1. Li2LaYTe4 (space group No. 10), neutral Y on the Li site (site 1 of 2), relative to the pure elements, supercell of 32 atoms: r2SCAN meta-GGA defect formation enthalpy ΔHf -0.30 eV
2. In2SnTeO8 (space group No. 65), Sb substitutional on Sn, substituted fraction x = 1/4: r2SCAN meta-GGA (remark: doubtful) energy of substitution 1.27 eV
3. La2ScTe2S2 (space group No. 139), neutral N interstitial, 35 atoms/cell: r²SCAN+SOC mean density of states in a window of roughly ±0.4 eV centred on EF 0.449 states/eV per atom
4. KNa2AsO4 (space group No. 121): SCAN calculated energy gap 4.23 eV
5. Y2BiO2 (space group No. 139), C substitutional on O, substituted fraction x = 1/10: DFT (PBEsol) lattice parameter a 3.849 Å, length of lattice vector c 13.67 Å, avg. dopant–NN distance (4 neighbors) 2.203 Å, volumetric strain based on volume per atom 3.155 %
6. YSI (space group No. 59), two-dimensional crystal, 1L nanosheet: HSE06+D3 ionization potential 7.30 eV
7. BeHg4Se3TeS (space group No. 5): HSE06 hybrid DFT (remark: doubtful: it includes the strain energy of another functional's geometry) mixing energy relative to BeHg4Se3Te2 and BeHg4Se3S2 in the Imm2 structure -0.223 meV/atom
8. LaLuCu2O2Se2 (space group No. 99), Sb substitutional on Se (site 2 of 2), substituted fraction x = 1/8: r²SCAN+D3(BJ) energy of substitution 2.11 eV
9. CuSn2As3(010) surface (space group No. 9), 6.2 Å slab: r²SCAN+D3(BJ) (remark: doubtful) work function 4.82 eV
10. Pd5Au2Te(100) surface (space group No. 139), 10.2 Å slab: HSE06 hybrid DFT work function 4.89 eV
11. Pd3CuZn(010) surface (space group No. 63), 8.3 Å slab: HSE12s calculated energy gap 0.00 eV
12. NaPSe3(100) surface (space group No. 2), 11.8 Å slab: PBEsol+D3(BJ) electron affinity χ 4.10 eV
13. LaNiAgSi2(100) surface (space group No. 129), 6.3 Å slab: vdW-DF3-opt1 (remark: doubtful: it includes the strain energy of another functional's geometry) surface energy σ 1.62 J/m^2
14. ordered Y2Ga0.5Sc0.5N3 (space group No. 12): PET-MAD-S 1.6 (machine-learned potential) Debye temperature (elastic) 548.6 K
15. RhPtAl2 (space group No. 65): LAK mean density of states in a window of roughly ±0.4 eV centred on EF 0.290 states/eV per atom
16. Ti6C5(110) surface (space group No. 12), 13.1 Å slab: r2SCAN meta-GGA mean density of states in a window of roughly ±0.2 eV centred on EF 0.414 states/eV per atom